{"compound": "ordered Hf₀.₅Zr₀.₅O₂", "space_group": "I4₁/a", "method": "rev-vdW-DF2", "energy relative to the Pc structure [meV/atom]": 16.95}